Crystal, Space group, System, Method, Remark, Result
Sn7Ti10, "P-31m, trigonal", "scandium-for-titanium substitution (14-fold site), 1 of 20 replaced", HSE06, doubtful: it includes the strain energy of another functional's geometry, substitution energy -0.06 eV
AlIn2Sr2, "C2/m, monoclinic", -, OFR2, doubtful: it includes the strain energy of another functional's geometry, formation energy -0.47 eV/atom
ordered In0.4Al0.6P, "R3m, rhombohedral", "(11-20)-oriented surface, 6.0 Å slab", PBEsol, -, computed band gap 0.53 eV
Cu4Pd7Ti, "P-3m1, trigonal", -, MACE-MPA-0 (machine-learned potential), -, volume 14.3 Å³/atom
tetragonal TiBaO3, "P4mm, tetragonal", "neutral missing oxygen atom (next to 2 Ti), supercell of 30 atoms", PBEsol, "doubtful: the moment doesn't fit the electron count, so bands are partly filled on this k-mesh", net spin moment of the cell 1.04 μB; largest spin moment on one atom 0.177 μB
GaNaK2I4, "P2/m, monoclinic", "selenium-for-iodine substitution (next to 2 Ga, 3 K and 1 Na), with 12.5% selenium", HSE06, -, computed widest gap near the Fermi level 1.857 eV; computed gap between filled and empty levels 0.928 eV; net spin moment of the cell 1 μB; largest spin moment on one atom 0.262 μB
In5N2P3, "Cm, monoclinic", "(010)-oriented surface, 7.8 Å slab", HISS, -, electron affinity 4.07 eV
Sn2Pb3S3Se2, "I4mm, tetragonal", -, HSE06, -, volume 27.3 Å³/atom
Li2ReBr6, P-31m, "sheet, 1 layer", HSE06, not the ground state, ionization energy 7.45 eV
Sn3La4, "I-43d, cubic", "neutral missing tin atom, supercell of 28 atoms", r2SCAN, -, density of states within about 0.4 eV of the Fermi level 0.795 states/eV per atom
Ta8Ru, I4/mmm, "(110) surface, 13.8 Å film", MS-B86bl, -, work function 4.70 eV
ordered In0.2Ga0.4Al0.4N, "I4mm, tetragonal", "(110)-oriented surface, 8.6 Å slab", HSE12, -, electron affinity 2.83 eV
SnPbSr2O6, "P21/c, monoclinic", "(010)-oriented surface, 11.8 Å slab", MACE-MPA-0+D3(BJ) (machine-learned potential), -, surface energy 1.26 J/m2
ReMo2SSe5, "Cm, monoclinic", "2D sheet, 2L", r2SCAN+D3(BJ), -, cleavage energy 0.51 J/m2
Pb3Sn3S2Se4, P-3m1, -, r2SCAN, -, formation energy -0.55 eV/atom
CuH6N2Br, "C2/c, monoclinic", "lead-for-copper substitution, 1 of 4 replaced", r2SCAN+D3(BJ), -, mean distance from the doped site to its 2 nearest neighbours 2.645 Å; change in volume per atom 6.583 %
ZnSr2O3, "Pnma, orthorhombic", "phosphorus-for-oxygen substitution (site 1 of 3), 1 of 24 replaced", r2SCAN, -, net spin moment of the cell 1 μB; largest spin moment on one atom 0.386 μB
AgZn2GaSe4, I-42m, "Cl substituting for Se, 1 in 16", r2SCAN+D4, doubtful: it includes the strain energy of another functional's geometry, substitution energy 0.96 eV
Bi3Te4, Cmmm, -, HSE06, -, volume 36.1 Å³/atom
ZnCu11Y, "P-1, triclinic", "neutral missing copper atom (next to 8 Cu and 2 Zn), relative to the pure elements, supercell of 26 atoms", HSE06, doubtful: it includes the strain energy of another functional's geometry, formation energy 0.77 eV
ZnCd3Se4, P-43m, "Hg substituting for Zn, 1 in 4", r2SCAN+D4, doubtful: it includes the strain energy of another functional's geometry, substitution energy 1.18 eV
PbSnSSe, R3m, "(11-20) surface, 6.3 Å film", PBEsol, "doubtful: the cells may differ in a second way, such as a distortion that only some of them made, so their differences needn't come from the stated change", ionization energy 4.32 eV
PdAu3Sn6, P3m1, "(11-20) surface, 6.8 Å film", PBEsol, -, work function 4.40 eV
ordered Sn0.0625Ge0.9375, "Amm2, orthorhombic", "neutral missing germanium atom (site 7 of 11), supercell of 32 atoms", r2SCAN, -, mean outward shift of the defect site's first shell of neighbours -0.593 Å; largest shift of a host atom 2.132 Å